We ran r2SCAN on Ce2MnN3 (Immm) and found that its bulk modulus B0 is 159 GPa.
We ran r2SCAN on SbSI (Pnma) and found that its bulk modulus B0 is 14 GPa.